r2SCAN+rVV10 run on dicobalt hexacarbonyl tert-butylacetylene adsorbed on Mo(110), with half a layer of O in threefold hollows (2×1), intact molecule, surface coverage 0.55 nm^-2 (remark: at best metastable, as a reacted form is lower in r2SCAN+rVV10) finished: total Bader charge summed over the adsorbate atoms, net of nuclear charge = -1.62 e, work function change upon adsorption = -0.18 eV
r2SCAN+rVV10 run on TiI4 adsorbed on Ru(0001), with a quarter layer of O in hcp hollows (2×2), coverage 0.99 per nm², intact (remark: partly dissociated, with a bond stretched by over 18%; at best metastable, as a reacted form is lower in r2SCAN+rVV10; a bond of the surface opens) finished: total Bader charge summed over the adsorbate atoms, net of nuclear charge = 0.45 e, work function change upon adsorption = -0.12 eV
r2SCAN+rVV10 run on SiCl2 adsorbed on α-cristobalite SiO2(101) with 4.9 single silanols per nm², coverage 0.61 per nm², intact (remark: at best metastable, as a reacted form is lower in r2SCAN+rVV10) finished: total Bader charge summed over the adsorbate atoms, net of nuclear charge = 0.04 e, vacuum energy level shift on adsorption = 0.35 eV
rev-vdW-DF2 run on cyclo[CCCCHCHCH] adsorbed on Ir(111) finished: q_Bader(ads) = -0.43 e, work function change upon adsorption at one adsorbate per 1.03 nm² = -0.66 eV, highest harmonic wavenumber of the adsorbate = 3094 cm^-1
rev-vdW-DF2 run on OBO* on Rh(211) finished: q_Bader(ads) = -0.73 e, work function change upon adsorption at one adsorbate per 1.07 nm² = 0.33 eV, highest harmonic wavenumber of the adsorbate = 1336 cm^-1